First-principles data

compound & system & method & ⁶⁹Ga quadrupolar coupling constant C$_Q$ [MHz] & net spin within the atom's Voronoi cell [electrons] \\
\hline
hexagonal gallium nitride & nitrogen monovacancy, charge 0, spin 1/2, about Cs symmetry, nucleus: Ga with 4 N at 1.94 to 1.95 Å, 3.2 Å from the atom with the most spin & PBEsol on HSE06 geometries & 3.07 & 0.011 \\